Calculations on CsMnBr3 (cesium manganese tribromide) [P63/mmc] (+1% (0001) biaxial strain) with HISS (remark: not the ground state) yield an average electron effective mass of 1.00 m₀.
Calculations on C5H9NO6S [P-1] (+3% strain along the [001] axis, no transverse cell relaxation) with r2SCAN+D3(BJ) (remark: doubtful) yield an average electron effective mass of 4.84 m₀.
With AK13, we obtain for Al4B3P3As4 [R3m] (ε_[0001] = +1.5%, uniaxial) an average electron effective mass of 0.23 m₀.
Calculations on CsIrS2 [R3m] with GGA-PBEsol yield an average electron effective mass of 0.48 m₀.
Calculations on YTiTa2O8 [I-4] with r²SCAN yield an average electron effective mass of 3.22 m₀.
With rVV10, we obtain for CSe2 (carbon diselenide) [P42/mnm] (pressure: 1 GPa) an average electron effective mass of 0.70 m₀.
Calculations on Cs2BaPb2Te4 [C2/m] ([001]–[010] shear strain: +3.6%) with r²SCAN yield an average electron effective mass of 0.30 m₀.
Calculations on GaBr2I [P63/mmc] with r²SCAN (remark: doubtful: it relaxed to a cell whose proportions differ from the given one's by over 8%) yield an average electron effective mass of 0.55 m₀.
With rVV10, we obtain for CBr2Se4 [Pna21] an average electron effective mass of 0.45 m₀.
Calculations on LaGaB2O6 [R-3] (on the lattice of YGaB2O6) with TASK yield an average electron effective mass of 1.72 m₀.
With GGA-PBEsol, we obtain for PbHg3Te4 [P-43m] an average electron effective mass of 0.19 m₀.
With r2SCAN+D3(BJ), we obtain for NbReSe4 [Pm] an average electron effective mass of 0.70 m₀.
With optB88-vdW, we obtain for Ba3CaS4 [Pmma] an average electron effective mass of 0.45 m₀.
With DFT-LDA, we obtain for Li2BeSnSe4 [I-4] (pressure: 0.5 GPa) an average electron effective mass of 0.27 m₀.
Calculations on MnBr2 [C2/m] with r2SCAN+D3(BJ) (remark: doubtful) yield an average electron effective mass of 1.70 m₀.
Calculations on Ge3SiC4 [P-6m2] with GFN1-xTB (tight binding) (remark: doubtful: it relaxed to a cell whose proportions differ from the given one's by over 8%) yield an average electron effective mass of 0.58 m₀.
Calculations on CaAu2GeS2Se2 [C2] (+2.4% (100) biaxial strain, out-of-plane dimension fixed) with r2SCAN+D3(BJ) yield an average electron effective mass of 0.34 m₀.
With AM05, we obtain for In3Al2P4As [R3m] an average electron effective mass of 0.10 m₀.
Calculations on Al7As4Sb3 [R3] (ε_[0001] = +1.6%, uniaxial) with r²SCAN yield an average electron effective mass of 0.33 m₀.
With GGA-PBEsol, we obtain for In2O3 (indium(III) oxide) [C2/m] (-1.5% (001) biaxial strain) an average electron effective mass of 0.13 m₀. When unstrained In2O3 (cubic, Ia-3) is measured, the electron mass is 0.3 m_e.
With GLLB-SC, we obtain for BaSrPb2Se4 [P2/m] an average electron effective mass of 0.28 m₀.
Calculations on Y2MoO6 [Ccce] with r²SCAN (remark: doubtful) yield an average electron effective mass of 2.59 m₀.
Calculations on defect chalcopyrite mercury gallium selenide [I-4] with DFT-LDA yield an average electron effective mass of 0.10 m₀.
Calculations on H6InGaN2F6 [Cm] (+1% biaxial strain in the (001) plane) with mBJ yield an average electron effective mass of 0.70 m₀.